Computed values

amorphous InGaZnO_x (In/Ga/Zn molar ratio 3/1/2), In atom (with a share of the trapped electrons; neighbours O at 2.16, 2.30, 2.44, 2.47 and 2.56 Å; nearest metal Zn at 2.69 Å; 1.86 Å from the defect) at an O vacancy holding one H (charge -1; as H on metal; the missing O was bonded to 1 In and 2 Zn; nearest metals Zn at 1.8 Å, In at 1.9 Å, Zn at 1.9 Å, In at 3.1 Å and Ga at 3.5 Å) | r²SCAN (remark: a learned potential made the glass; it may ionize in a larger cell; metals trap two of the electrons, and in HSE06 such forms are almost never as stable as charge +1) | number of s electrons gained within the atom's sphere on introducing the defect 0.22
amorphous In-Zn oxide (In:Zn = 1:2), Zn atom (with a share of the trapped electrons; neighbours O at 1.93, 1.99 and 2.15 Å; nearest metal Zn at 2.36 Å; 2.96 Å from the defect) at interstitial H (charge -1; as a hydroxyl; nearest metals Zn at 2.2 Å, Zn at 2.5 Å, Zn at 2.6 Å, In at 2.8 Å and In at 2.9 Å) | r²SCAN (remark: a learned potential made the glass; it may ionize in a larger cell; metals trap two of the electrons, and in HSE06 such forms are almost never as stable as charge +1) | number of s electrons gained within the atom's sphere on introducing the defect 0.10